compound; space group; system; functional; substitution energy E_sub [eV]
rhombohedral GeSb2Te4; #160; substitutional Si on the Te site (Si_Te) (next to 6 Sb), substituted fraction x = 1/28; rVV10; 1.58